DFT results

Ca2Ag [I4/mmm] was studied in DFT-r2SCAN, where its theoretical density equals 3.369 g/cm^3, its average nearest-neighbor distance equals 3.193 angstrom, its lattice parameter a equals 3.725 angstrom, its lattice constant c equals 13.35 angstrom and its shortest interatomic distance involving Ag equals 3.193 angstrom.

Sr₂Fe₂BiSbN [Cm] was studied in DFT-PBEsol, where its theoretical density equals 6.946 g/cm^3, its average nearest-neighbor distance equals 2.278 angstrom, its lattice parameter a equals 11.76 angstrom, its lattice parameter b equals 4.179 angstrom, its lattice constant c equals 7.482 angstrom and its conventional-cell β equals 124.8 deg.

ordered Mg₀.₄Hg₀.₆S [I4̄m2] was studied in DFT-HSE06, where its theoretical density equals 5.471 g/cm^3, its average nearest-neighbor distance equals 2.499 angstrom, its lattice parameter a equals 4.132 angstrom, its lattice constant c equals 28.83 angstrom and its average of the 4 shortest interatomic distances from the Hg site equals 2.563 angstrom.

C₄H₂₄Cl₂N₈NiO₈Te₄ [P1̄] was studied in rVV10, where its theoretical density equals 2.823 g/cm^3, its average nearest-neighbor distance equals 1.336 angstrom, its lattice parameter a equals 7.805 angstrom, its lattice parameter b equals 8.865 angstrom, its lattice constant c equals 9.156 angstrom and its average of the 2 shortest interatomic distances from the Te site equals 1.971 angstrom.

Within DFT-r2SCAN, La2Hf2O7 [P21] is found to have a theoretical density of 7.913 g/cm^3, an average nearest-neighbor distance of 2.100 angstrom, a lattice parameter a of 8.038 angstrom, a lattice parameter b of 5.726 angstrom, a lattice constant c of 13.77 angstrom and a conventional-cell β of 98.40 deg. Experiment gives La2Hf2O7 (pyrochlore, Fd-3m) a density of 7.84 g/cm³.

Within HSE06+D3, MgIn2S4 [R-3m] is found to have a theoretical density of 3.793 g/cm^3, an average nearest-neighbor distance of 2.440 angstrom, a lattice parameter a of 3.892 angstrom, a lattice constant c of 38.26 angstrom and an average of the 4 shortest interatomic distances from the In site of 2.472 angstrom. As measured, MgIn2S4 (spinel, Fd-3m) has a density of 4.132 g/cm³ (X-ray density).

Mg₆MnAs₂ [P6̄2c] was studied in DFT-PBEsol (remark: not the ground state), where its theoretical density equals 3.246 g/cm^3, its average nearest-neighbor distance equals 2.805 angstrom, its lattice parameter a equals 7.546 angstrom and its lattice constant c equals 7.275 angstrom.

Within DFT-HSE06, ScAl₂GaN₄ [Cmmm] is found to have a theoretical density of 4.981 g/cm^3, an average nearest-neighbor distance of 2.084 angstrom, a lattice parameter a of 5.946 angstrom, a lattice parameter b of 8.406 angstrom, a lattice constant c of 2.997 angstrom and an average of the 6 shortest interatomic distances from the Al site of 2.108 angstrom.

Hg₂Ga₃AlIn₂ [Immm] was studied in DFT-r2SCAN, where its theoretical density equals 8.130 g/cm^3 and its average of the 12 shortest interatomic distances from the Hg site equals 3.332 angstrom.

Within DFT-HSE06, ordered Sr₀.₅Ca₀.₅O [P3̄m1] is found to have a theoretical density of 4.335 g/cm^3, an average nearest-neighbor distance of 2.476 angstrom, a lattice parameter a of 3.427 angstrom, a lattice constant c of 12.03 angstrom and an average of the 6 shortest interatomic distances from the Ca site of 2.448 angstrom.

Pt₅PbP [P4/mmm] was studied in DFT-r2SCAN, where its theoretical density equals 17.50 g/cm^3, its average nearest-neighbor distance equals 2.541 angstrom, its lattice parameter a equals 3.975 angstrom, its lattice constant c equals 7.289 angstrom and its average of the 12 shortest interatomic distances from the Pb site equals 2.934 angstrom.

Within DFT-r2SCAN, Ni2CuIn4 [R-3m] is found to have a theoretical density of 8.097 g/cm^3, an average nearest-neighbor distance of 2.554 angstrom, a lattice parameter a of 4.194 angstrom, a lattice constant c of 25.85 angstrom and an average of the 8 shortest interatomic distances from the Cu site of 2.677 angstrom.

Within DFT-r2SCAN, La3Co2N6 [I4/mmm] is found to have a theoretical density of 7.107 g/cm^3, an average nearest-neighbor distance of 2.067 angstrom, a lattice parameter a of 3.782 angstrom, a lattice constant c of 20.21 angstrom and an average of the 5 shortest interatomic distances from the Co site of 1.911 angstrom.

Within r2SCAN+rVV10, NbW₂S₄Se₂ [P3̄m1] is found to have a theoretical density of 7.108 g/cm^3, an average nearest-neighbor distance of 2.464 angstrom, a lattice parameter a of 3.310 angstrom, a lattice constant c of 18.39 angstrom and an average of the 6 shortest interatomic distances from the Nb site of 2.465 angstrom.

Within DFT-HSE06, AgCd₂AlSe₄ [Cm] is found to have a theoretical density of 5.197 g/cm^3, an average nearest-neighbor distance of 2.501 angstrom, a lattice parameter a of 15.46 angstrom, a lattice parameter b of 4.183 angstrom, a lattice constant c of 7.439 angstrom and a conventional-cell β of 116.2 deg.

B2 NiHf [Pm-3m] was studied in DFT-r2SCAN, where its theoretical density equals 12.55 g/cm^3, its average nearest-neighbor distance equals 2.731 angstrom, its lattice parameter a equals 3.154 angstrom and its shortest interatomic distance involving Ni equals 2.731 angstrom.

Within DFT-PBEsol, TaCo₂ [Fd3̄m] is found to have a theoretical density of 13.54 g/cm^3, an average nearest-neighbor distance of 2.484 angstrom, a lattice parameter a of 6.643 angstrom and an average of the 16 shortest interatomic distances from the Ta site of 2.785 angstrom. Experimentally, TaCo2 (Fd-3m) has a = 6.72 Å (β, C15 Cu2Mg type, high-temperature phase). Experimentally, TaCo2 (α, MgZn2 type, P63/mmc) has a density of 12.73 g/cm³ (X-ray density, X-ray diffraction).

Within DFT-r2SCAN, Ta₂W₃C₂N₃ [P3m1] is found to have a theoretical density of 15.33 g/cm^3, an average nearest-neighbor distance of 2.188 angstrom, a lattice parameter a of 2.926 angstrom, a lattice constant c of 14.31 angstrom and an average of the 6 shortest interatomic distances from the W site of 2.185 angstrom.

Within rev-vdW-DF2, zirconium molybdate [P3̄m1] (6 GPa) is found to have a theoretical density of 4.918 g/cm^3, an average nearest-neighbor distance of 1.792 angstrom, a d_min(Mo–first shell) of 1.726 angstrom, a first-shell Mo bond distance (max.) of 1.791 angstrom and a (V − V0)/V0 of -22.24 %. In experiments on ZrMo2O8 (monoclinic, C2/c) at ambient pressure, the density is 4.771 g/cm³ (powder, X-ray density, X-ray diffraction).

Within DFT-PBEsol, Cu2BiMnSe4 [I-42m] is found to have a theoretical density of 6.178 g/cm^3, an average nearest-neighbor distance of 2.451 angstrom, a lattice parameter a of 5.777 angstrom, a lattice constant c of 11.39 angstrom and an average of the 4 shortest interatomic distances from the Bi site of 2.789 angstrom.

Hf5C4O [Immm] was studied in DFT-r2SCAN, where its theoretical density equals 12.83 g/cm^3, its average nearest-neighbor distance equals 2.258 angstrom, its lattice parameter a equals 3.279 angstrom, its lattice parameter b equals 4.596 angstrom, its lattice constant c equals 16.43 angstrom and its average of the 6 shortest interatomic distances from the O site equals 2.377 angstrom.

TaVW₂C₃ [R3m] was studied in DFT-r2SCAN, where its theoretical density equals 13.47 g/cm^3, its average nearest-neighbor distance equals 2.111 angstrom, its lattice parameter a equals 3.034 angstrom, its lattice constant c equals 29.48 angstrom and its average of the 3 shortest interatomic distances from the V site equals 1.994 angstrom.

Hg₇Se₆Te [R3m] was studied in DFT-r2SCAN, where its theoretical density equals 7.798 g/cm^3, its average nearest-neighbor distance equals 2.689 angstrom, its lattice parameter a equals 4.419 angstrom, its lattice constant c equals 75.77 angstrom and its average of the 4 shortest interatomic distances from the Hg site equals 2.707 angstrom.

Within DFT-r2SCAN, WIr₂ [C2/m] is found to have a theoretical density of 21.44 g/cm^3, an average nearest-neighbor distance of 2.715 angstrom, a lattice parameter a of 8.696 angstrom, a lattice parameter b of 3.880 angstrom, a lattice constant c of 5.491 angstrom and a conventional-cell β of 108.2 deg.

Within DFT-HSE06, ZnIn₃AsTe₄ [P1] (P1-type order, 44% pairs of dissimilar atoms) is found to have a theoretical density of 5.557 g/cm^3, an average nearest-neighbor distance of 2.650 angstrom, a lattice parameter a of 7.581 angstrom, a lattice parameter b of 7.588 angstrom and a lattice constant c of 11.60 angstrom.

SrNiGa₆ [P4/mmm] was studied in DFT-PBEsol, where its theoretical density equals 6.520 g/cm^3, its average nearest-neighbor distance equals 2.571 angstrom, its lattice parameter a equals 4.240 angstrom, its lattice constant c equals 8.001 angstrom and its average of the 16 shortest interatomic distances from the Sr site equals 3.340 angstrom.

Within DFT-r2SCAN, Hg₃Pb₂S₂Te₃ [Cm] is found to have a theoretical density of 7.248 g/cm^3, an average nearest-neighbor distance of 2.712 angstrom, a lattice parameter a of 22.33 angstrom, a lattice parameter b of 4.421 angstrom, a lattice constant c of 6.808 angstrom and a conventional-cell β of 93.97 deg.

Sr₂CaCoS₆ [P2₁/c] was studied in DFT-r2SCAN, where its theoretical density equals 3.498 g/cm^3, its average nearest-neighbor distance equals 2.471 angstrom, its lattice parameter a equals 5.687 angstrom, its lattice parameter b equals 7.417 angstrom, its lattice constant c equals 11.70 angstrom and its conventional-cell β equals 116.1 deg.

Ba₂N₆IBr [Pm] was studied in DFT-HSE06, where its theoretical density equals 4.233 g/cm^3, its average nearest-neighbor distance equals 1.960 angstrom, its lattice parameter a equals 5.811 angstrom, its lattice parameter b equals 4.629 angstrom, its lattice constant c equals 8.385 angstrom and its conventional-cell β equals 100.4 deg.

Within rVV10, C₁₆H₂₂Br₆F₂P₂Sn [P1̄] is found to have a theoretical density of 2.329 g/cm^3, an average nearest-neighbor distance of 1.389 angstrom, a lattice parameter a of 7.700 angstrom, a lattice parameter b of 8.756 angstrom, a lattice constant c of 10.74 angstrom and an average of the 2 shortest interatomic distances from the P site of 1.409 angstrom.

Sb₅Se₂ [I4/mmm] was studied in rVV10, where its theoretical density equals 5.971 g/cm^3, its average nearest-neighbor distance equals 2.905 angstrom, its lattice parameter a equals 4.208 angstrom, its lattice constant c equals 24.08 angstrom and its average distance from the Sb site to the atoms in its nearest-neighbour shell equals 3.705 angstrom.

Within DFT-r2SCAN, YGa₃ [I4/mmm] is found to have a theoretical density of 6.334 g/cm^3, an average nearest-neighbor distance of 2.788 angstrom, a lattice parameter a of 7.385 angstrom, a lattice constant c of 11.46 angstrom and an average of the 5 shortest interatomic distances from the Ga site of 2.745 angstrom.